Computed values

- one CH4 molecule on free-standing monolayer h-BN with a triangular 16-atom hole (ten B and six N) whose 12 rim atoms are replaced by O, faces of the relaxed defect differ, and one is labelled the upper face: HSE06-D3(BJ) on r2SCAN+rVV10 geometries (remark: r2SCAN+rVV10 missed its lab check on the few such cases measured) adsorption energy (in its physisorption well on the upper side, negative if bound) -0.112 eV
- F/Ir(100), F areal density 1.7 nm⁻², minimum-energy site: r2SCAN+rVV10 on rescaled rev-vdW-DF2 geometries (remark: the same calculation in rev-vdW-DF2 missed its lab check on pure metals; the real surface reconstructs, unlike this one) adsorption energy (F taken from gaseous HF minus ½ H2, negative if exothermic) -0.19 eV
- F/Mo(100), F areal density 1.3 nm⁻², minimum-energy site: r2SCAN+rVV10 on rescaled rev-vdW-DF2 geometries (remark: the same calculation in rev-vdW-DF2 missed its lab check on pure metals) adsorption energy (F taken from gaseous HF minus ½ H2, negative if exothermic) -1.86 eV
- AlN (0001) face covered with adsorbed hydrogen, reaction InCH3(g) → InCH3* (adsorption of a growth species), 3/4 ML H, 1.00 nm² supercell: rev-vdW-DF2//r2SCAN+rVV10 (remark: not checked against measurements) adsorption energy (negative if bound) -2.38 eV
- S adatom on the Si-terminated Mo₃Si(110) surface, S areal density 1.5 nm⁻², minimum-energy site: r2SCAN+rVV10 on rescaled rev-vdW-DF2 geometries (remark: the same calculation in rev-vdW-DF2 missed its lab check on pure metals) adsorption energy (S taken from gaseous H2S minus H2, negative if exothermic) -1.78 eV
- atomic B on the Al-terminated γ-TiAl(110) surface, indices of the four-atom cell, 1.5 B atoms/nm², most stable site: RPBE on rescaled rev-vdW-DF2 geometries (remark: the same calculation in rev-vdW-DF2 missed its lab check on pure metals) adsorption energy (B taken from gaseous BH3 minus 3/2 H2, negative if exothermic) -0.17 eV
- S adatom on the Al-terminated NiAl(100) surface, S areal density 1.5 nm⁻², minimum-energy site: RPBE on rescaled rev-vdW-DF2 geometries (remark: the same calculation in rev-vdW-DF2 missed its lab check on pure metals; the clean slab may be magnetic) adsorption energy (S taken from gaseous H2S minus H2, negative if exothermic) -1.88 eV
- one H2 molecule on free-standing graphene with a divacancy rebuilt as three pentagons and three heptagons: r2SCAN+rVV10 (remark: r2SCAN+rVV10 missed its lab check on the few such cases measured; the molecule can also react with the sheet) adsorption energy (in its physisorption well, negative if bound) -0.048 eV